Simulation summary

With crystal optics for second-harmonic generation (r²SCAN+rVV10's bands, shifted to HSE06's gap), we obtain for Li2CdSnTe4 [I-4] (wavelength: 10600) a birefringence at a wavelength of 10600 nm of 0.112 and a shortest phase-matching SHG output wavelength of 856 nm.